Computed values

At the WC level, orthorhombic Sc2Ti2SiGe in Imma (remark: doubtful: it includes the strain energy of another functional's geometry) shows an E_mix (ref. ScTiSi and ScTiGe, both P4/nmm) of 0.024 meV per atom.